With HSE06 on r²SCAN geometries, we obtain for an H atom (neighbours Zn at 1.87 Å (which has 3 O), In at 1.94 Å (5 O); nearest O at 2.64 and 2.66 Å) at an O vacancy holding one H (charge +1; as H on metal; the missing O was bonded to 2 In and 2 Zn; nearest metals Zn at 1.9 Å, In at 2.0 Å, Zn at 2.3 Å, In at 2.4 Å and Ga at 3.4 Å) in amorphous InGaZnO<sub>4</sub> quenched at 3 K/ps (remark: such values missed their lab check, which had only other elements; a learned potential made the glass) an electric quadrupole coupling constant C_Q of the ²H nucleus of 0.050 MHz and an electric field gradient asymmetry parameter of 0.17.

Calculations on an H atom (neighbours Ga at 1.64 Å (which has 3 O), In at 1.90 Å (4 O); nearest O at 2.61 and 2.64 Å) at interstitial H (charge -1; as H on metal; nearest metals Ga at 1.6 Å, In at 1.9 Å, Ga at 2.9 Å, In at 3.3 Å and Ga at 3.4 Å) in amorphous InGaZnO_x (In/Ga/Zn molar ratio 2/3/1) with r2SCAN (remark: such values missed their lab check, which had only other elements; a learned potential made the glass; usually not the lowest form at this charge; includes a lasting rearrangement of the glass) yield an electric quadrupole coupling constant C_Q of the ²H nucleus of 0.082 MHz and an electric field gradient asymmetry parameter of 0.20.

With HSE06 on r²SCAN geometries, we obtain for an H atom (neighbours Ga at 1.71 Å (which has 3 O), Ga at 1.71 Å (3 O); nearest O at 2.81 and 2.81 Å) at an O vacancy holding two H (charge +2; as one H on metal and a hydroxyl; the missing O was bonded to 3 Ga; nearest metals Ga at 1.9 Å, Ga at 1.9 Å, Ga at 3.1 Å, Ga at 3.8 Å and Ga at 3.9 Å) in amorphous indium gallium oxide with an atomic In:Ga ratio of 1:5 (remark: such values missed their lab check, which had only other elements; a learned potential made the glass) an electric quadrupole coupling constant C_Q of the ²H nucleus of 0.075 MHz and an electric field gradient asymmetry parameter of 0.34.

Calculations on an H atom (of a hydroxyl; nearest O at 0.969 and 2.32 Å; its O has Ga at 2.08 Å (which has 6 O), In at 2.11 Å (5 O), In at 2.46 Å (5 O)) at interstitial H (charge -1; as a hydroxyl; nearest metals In at 2.4 Å, Ga at 2.5 Å, Ga at 2.7 Å, In at 2.8 Å and In at 2.8 Å) in amorphous InGaZnO_x (In/Ga/Zn molar ratio 1/4/1) with LAK on r²SCAN geometries (remark: such values missed their lab check, which had only other elements; a learned potential made the glass; metals trap two of the electrons, and in HSE06 such forms are almost never as stable as charge +1; includes a lasting rearrangement of the glass) yield an electric quadrupole coupling constant C_Q of the ²H nucleus of 0.286 MHz and an electric field gradient asymmetry parameter of 0.05.

With r2SCAN, we obtain for an H atom (of a hydroxyl; nearest O at 1.004 and 1.69 Å; its O has Zn at 1.98 Å (which has 4 O), In at 2.15 Å (5 O), Zn at 2.20 Å (4 O)) at interstitial H (charge +1; as a hydroxyl; nearest metals Zn at 2.5 Å, Zn at 2.5 Å, In at 2.6 Å, Zn at 2.9 Å and Zn at 2.9 Å) in amorphous indium zinc oxide with an atomic In:Zn ratio of 1:1 (remark: such values missed their lab check, which had only other elements; a learned potential made the glass) an electric quadrupole coupling constant C_Q of the ²H nucleus of 0.186 MHz and an electric field gradient asymmetry parameter of 0.01.

Calculations on an H atom (neighbours Ga at 1.65 Å (which has 3 O), In at 1.93 Å (4 O); nearest O at 2.46 and 2.48 Å) at an O vacancy with one H 3.7 Å away (charge -1; as H on metal; the missing O was bonded to 2 In and 1 Ga; the metals nearest to the vacant site are In at 2.0 Å, In at 2.0 Å, In at 3.4 Å, In at 3.4 Å and In at 3.5 Å) in amorphous In-Ga oxide (In:Ga = 3:1) with r2SCAN (remark: such values missed their lab check, which had only other elements; a learned potential made the glass; metals trap two of the electrons, and in HSE06 such forms are almost never as stable as charge +1) yield an electric quadrupole coupling constant C_Q of the ²H nucleus of 0.080 MHz and an electric field gradient asymmetry parameter of 0.13.

With LAK on r²SCAN geometries, we obtain for an H atom (neighbours Ga at 1.55 Å (which has 3 O), Zn at 1.97 Å (4 O); nearest O at 2.46 and 2.68 Å) at an O vacancy with one H 2.2 Å away (charge -1; as H on metal; the missing O was bonded to 1 Ga and 2 Zn; the metals nearest to the vacant site are In at 1.6 Å, In at 1.8 Å, Ga at 2.5 Å, Zn at 2.6 Å and Zn at 3.2 Å) in amorphous InGaZnO_x (In/Ga/Zn molar ratio 2/1/3) (remark: such values missed their lab check, which had only other elements; a learned potential made the glass; the structure isn't a minimum in HSE06; metals trap two of the electrons, and in HSE06 such forms are almost never as stable as charge +1; includes a lasting rearrangement of the glass) an electric quadrupole coupling constant C_Q of the ²H nucleus of 0.093 MHz and an electric field gradient asymmetry parameter of 0.10.

With LAK on r²SCAN geometries, we obtain for an H atom (neighbours Ga at 1.65 Å (which has 3 O), Zn at 1.83 Å (3 O); nearest O at 2.57 and 2.65 Å) at an O vacancy holding two H (charge +2; as one H on metal and a hydroxyl; the missing O was bonded to 2 In, 1 Ga and 1 Zn; nearest metals Zn at 1.8 Å, Ga at 1.9 Å, In at 2.8 Å, In at 2.8 Å and In at 3.2 Å) in amorphous InGaZnO_x (In/Ga/Zn molar ratio 3/2/1) (remark: such values missed their lab check, which had only other elements; a learned potential made the glass) an electric quadrupole coupling constant C_Q of the ²H nucleus of 0.078 MHz and an electric field gradient asymmetry parameter of 0.11.

Calculations on an H atom (of a hydroxyl; nearest O at 0.990 and 1.84 Å; its O has Zn at 2.02 Å (which has 4 O), In at 2.19 Å (6 O), In at 2.35 Å (6 O)) at interstitial H (charge +1; as a hydroxyl; nearest metals Zn at 2.3 Å, In at 2.6 Å, In at 2.6 Å, In at 2.6 Å and In at 3.0 Å) in amorphous InGaZnO_x (In/Ga/Zn molar ratio 3/1/1) with r2SCAN (remark: such values missed their lab check, which had only other elements; a learned potential made the glass; the structure isn't a minimum in HSE06; includes a lasting rearrangement of the glass) yield an electric quadrupole coupling constant C_Q of the ²H nucleus of 0.223 MHz and an electric field gradient asymmetry parameter of 0.08.

Calculations on an H atom (of a hydroxyl; nearest O at 0.967 and 2.63 Å; its O has Zn at 2.04 Å (which has 4 O), Ga at 2.15 Å (5 O), In at 2.31 Å (5 O)) at interstitial H (charge -1; as a hydroxyl; nearest metals Zn at 2.5 Å, Zn at 2.6 Å, Ga at 2.7 Å, In at 2.7 Å and In at 2.8 Å) in amorphous InGaZnO_x (In/Ga/Zn molar ratio 5/1/6) with HSE06 on r²SCAN geometries (remark: such values missed their lab check, which had only other elements; a learned potential made the glass; it may ionize in a larger cell; metals trap two of the electrons, and in HSE06 such forms are almost never as stable as charge +1; includes a lasting rearrangement of the glass) yield an electric quadrupole coupling constant C_Q of the ²H nucleus of 0.298 MHz and an electric field gradient asymmetry parameter of 0.03.

Calculations on an H atom (neighbours Ga at 1.54 Å (which has 3 O); nearest O at 2.46 and 2.55 Å) at an O vacancy holding one H (charge +1; as H on metal; the missing O was bonded to 3 Ga; nearest metals Ga at 1.8 Å, Ga at 2.1 Å, Ga at 2.4 Å, Ga at 3.2 Å and Ga at 3.5 Å) in Ga<sub>2</sub>O<sub>3</sub> (amorphous) with LAK on r²SCAN geometries (remark: such values missed their lab check, which had only other elements; a learned potential made the glass) yield an electric quadrupole coupling constant C_Q of the ²H nucleus of 0.084 MHz and an electric field gradient asymmetry parameter of 0.04.

With HSE06 on r²SCAN geometries, we obtain for an H atom (neighbours In at 1.81 Å (which has 4 O), In at 2.00 Å (5 O); nearest O at 2.56 and 2.73 Å) at an O vacancy with one H 2.8 Å away (charge -1; as H on metal; the missing O was bonded to 2 In and 1 Zn; the metals nearest to the vacant site are In at 1.8 Å, Zn at 1.9 Å, In at 2.5 Å, Zn at 2.7 Å and In at 3.6 Å) in amorphous indium zinc oxide with an atomic In:Zn ratio of 5:1 (remark: such values missed their lab check, which had only other elements; a learned potential made the glass; it may ionize in a larger cell; metals trap two of the electrons, and in HSE06 such forms are almost never as stable as charge +1) an electric quadrupole coupling constant C_Q of the ²H nucleus of 0.076 MHz and an electric field gradient asymmetry parameter of 0.06.

With HSE06 on r²SCAN geometries, we obtain for an H atom (of a hydroxyl; nearest O at 0.978 and 1.99 Å; its O has Zn at 1.96 Å (which has 4 O), Zn at 1.96 Å (4 O), Zn at 2.19 Å (5 O)) at interstitial H (charge +1; as a hydroxyl; nearest metals Zn at 2.4 Å, Zn at 2.5 Å, Zn at 2.5 Å, In at 2.6 Å and In at 3.0 Å) in amorphous InGaZnO_x (In/Ga/Zn molar ratio 2/1/2) (remark: such values missed their lab check, which had only other elements; a learned potential made the glass; includes a lasting rearrangement of the glass) an electric quadrupole coupling constant C_Q of the ²H nucleus of 0.257 MHz and an electric field gradient asymmetry parameter of 0.07.